Computed values

With SCAN0, we obtain for NaInSe2 (I-42d) a computed minimum direct band gap of 3.240 eV.